InSiTe3 [P-31m], Ru substituting for In (RuIn), 1 of 6 replaced / r²SCAN+rVV10 (remark: doubtful) / net spin moment of the cell: 0.500 μB / largest spin moment on one atom: 0.233 μB